First-principles data

## Rh5Co (P4/mmm), at 3 GPa
PBEsol+DMFT results
largest long-lived d-shell local moment in the paramagnetic state: 0.867 Bohr magnetons
max. d-shell μ_inst: 1.711 Bohr magnetons
quasiparticle mass renormalisation: 1.599

## Sr2PtNi3 (R-3m), on the lattice of Sr2PtPd3
PBEsol+DMFT results
largest long-lived d-shell local moment in the paramagnetic state: 0.255 Bohr magnetons
max. d-shell μ_inst: 0.974 Bohr magnetons
quasiparticle mass renormalisation: 1.986

## RhSn2 (I4/mcm)
PBEsol+DMFT results
largest long-lived d-shell local moment in the paramagnetic state: 0.061 Bohr magnetons
max. d-shell μ_inst: 1.155 Bohr magnetons
quasiparticle mass renormalisation: 1.059

## CuNb₂Sb₃ (P4̄m2, #115), -0.75% uniaxial strain along [001]
PBEsol+DMFT results
largest long-lived d-shell local moment in the paramagnetic state: 0.184 Bohr magnetons
max. d-shell μ_inst: 1.766 Bohr magnetons
quasiparticle mass renormalisation: 1.134

## Ti₂W₅ (R3̄m, #166)
PBEsol+DMFT results
largest long-lived d-shell local moment in the paramagnetic state: 0.122 Bohr magnetons
max. d-shell μ_inst: 1.593 Bohr magnetons
quasiparticle mass renormalisation: 1.058

## NTiV (P4/mmm, #123), on the lattice of TiTaN
PBEsol+DMFT results
largest long-lived d-shell local moment in the paramagnetic state: 0.878 Bohr magnetons
max. d-shell μ_inst: 2.236 Bohr magnetons
quasiparticle mass renormalisation: 1.793

## HfS₅TeTiZr (P1, #1)
PBEsol+DMFT results
largest long-lived d-shell local moment in the paramagnetic state: 0.014 Bohr magnetons
max. d-shell μ_inst: 1.442 Bohr magnetons

## CuIrNi (I4mm, #107), at 7.5 GPa
PBEsol+DMFT results
largest long-lived d-shell local moment in the paramagnetic state: 0.158 Bohr magnetons
max. d-shell μ_inst: 1.040 Bohr magnetons
quasiparticle mass renormalisation: 1.268

## CuCrSe2 (R3m)
PBEsol+DMFT results
largest long-lived d-shell local moment in the paramagnetic state: 3.252 Bohr magnetons
max. d-shell μ_inst: 3.456 Bohr magnetons

## AuNbZr₂ (P4/mmm, #123)
PBEsol+DMFT results
largest long-lived d-shell local moment in the paramagnetic state: 0.160 Bohr magnetons
max. d-shell μ_inst: 1.760 Bohr magnetons
quasiparticle mass renormalisation: 1.052

## InMnNO (Pmc2₁, #26)
PBEsol+DMFT results
remark: not the ground state
largest long-lived d-shell local moment in the paramagnetic state: 4.758 Bohr magnetons
max. d-shell μ_inst: 4.784 Bohr magnetons

## CrMo3Ru2 (R-3m), +2.4% biaxial strain in the (11-20) plane
PBEsol+DMFT results
largest long-lived d-shell local moment in the paramagnetic state: 0.285 Bohr magnetons
max. d-shell μ_inst: 1.989 Bohr magnetons
quasiparticle mass renormalisation: 1.234